{"formula": "Ti2CaBaO6", "sg": "#123", "case": "-1% uniaxial strain along [001]", "xc": "DFT-PBE", "strain energy [meV/atom]": 1.012, "axial stress under uniaxial loading (tensile positive) [GPa]": -2.658}